Simulation summary

Compound & Space group & System & Functional & Remark & Result \\
\hline
Sr2Zr3O8 & C2/m & - & LDA & doubtful: it includes the strain energy of another functional's geometry & formation enthalpy -3.76 eV/atom \\
CsCuF3(100) surface & No. 127 & 9.7 Å thin film & LDA & - & net magnetization 0.01 μB/atom \\
Mn4GeS8 & No. 166 & neutral interstitial Ge, supercell size: 26 atoms, reference: pure elements & HSE06 & doubtful: it includes the strain energy of another functional's geometry & formation energy E_f -0.56 eV \\
MnFe2Ni & No. 156 & - & r²SCAN & - & max. atomic spin moment ms 3.616 Bohr magnetons \\
W2TiVO8 & Pmm2 & - & r²SCAN & - & max. atomic spin moment ms 1.896 Bohr magnetons \\
In5N2PAs2 & No. 44 & - & r²SCAN & - & mean atomic volume 21.9 A^3/atom \\
TaW3 & No. 123 & - & PBEsol & - & average DOS within approximately ±0.4 eV of the Fermi level 0.400 states/eV per atom \\
alpha-SnO & No. 129 & - & LDA & - & average DOS within approximately ±0.2 eV of the Fermi level 0.047 states/eV per atom \\
Ga7HgP4As4 & No. 1 & near configuration & MS1 & doubtful: it includes the strain energy of another functional's geometry & E_int of the pair (< 0 for attraction) -0.279 eV \\
CaCuW2O8 & P-1 & F substituting for O (site 4 of 4), 1 in 32 & HSE06 & - & calculated energy gap between occupied and unoccupied states 0.000 eV; cell spin magnetic moment 3 Bohr magnetons; max. atomic spin moment ms 0.638 Bohr magnetons \\
Zr4Al & No. 87 & - & r²SCAN & - & lattice parameter along the a axis 7.082 angstrom; cell length c 4.321 angstrom; ρ 6.004 g cm⁻³; mean distance to the closest neighbouring atom 3.028 angstrom; shortest nearest-neighbor distance 3.010 angstrom \\
CuV2F12 & - & O substituting for F (site 6 of 6) in a sheet, 8.33% O & r2SCAN+rVV10 & doubtful & VBM depth below vacuum 8.88 eV \\
HfTa2Nb2 & R-3m & - & PET-MAD-S 1.6 (machine-learned potential) & - & mean atomic volume 18.9 A^3/atom \\
Li3YAs2(11-20) surface & No. 164 & 12.6 Å thin film & HSE06 & - & mean distance to the closest neighbouring atom 2.578 angstrom; z_max − z_min of the slab's atomic positions 11.15 angstrom; shortest nearest-neighbor distance 2.490 angstrom \\
VRuO3 & P-1 & (010) surface, 4.2 Å film & r²SCAN & - & net magnetization 0.00 μB/atom \\
MnFe3Co2Si2 & No. 115 & - & PBEsol & - & ρ 7.767 g cm⁻³; mean distance to the closest neighbouring atom 2.394 angstrom; avg. distance from Mn to its 8 NNs 2.401 angstrom; avg. distance from Fe to its 8 NNs 2.395 angstrom \\
Ni2BiS & No. 51 & - & rev-vdW-DF2 & - & mean atomic volume 17.6 A^3/atom \\
Hf2Ti3VN6 & No. 6 & neutral vanadium-on-Ti antisite defect (site 1 of 3), 24-atom supercell & r²SCAN & - & spin polarization near the Fermi level 11.21 % \\
Hf10PtSb5 & No. 5 & neutral Hf vacancy (15-fold site), supercell size: 32 atoms, reference: pure elements & PBEsol & - & formation energy E_f 2.07 eV \\
Ga3Al4As7 & No. 44 & neutral As-on-Al antisite defect (site 1 of 2), 28-atom supercell & LAK & - & calculated energy gap between occupied and unoccupied states 0.555 eV \\
CuAu-ordered Ga2PAs & P-4m2 & Si substituting for Ga, under +1% of biaxial strain in the (001) plane, 12.5% Si & PBEsol & - & lattice parameter along the a axis 3.962 angstrom; cell length c 5.465 angstrom; average distance from the impurity site to the 4 nearest atoms 2.371 angstrom; lattice volume change on a per-atom basis -0.551 % \\
hexagonal Mn3Ga & - & - & PBEsol+DMFT & not the ground state & maximum dynamically screened moment of a d shell in the paramagnetic state 3.274 Bohr magnetons; maximum equal-time d-shell moment 3.500 Bohr magnetons \\
Ba2Rh & No. 136 & neutral O interstitial, 24-atom supercell & HSE06 & - & average DOS within approximately ±0.4 eV of the Fermi level 0.598 states/eV per atom \\
Ta2Fe3Co & - & (10-10) film, about 12 Å thick (on the ordered crystal's own axes) & HSE03 & doubtful & electron work function 4.33 eV \\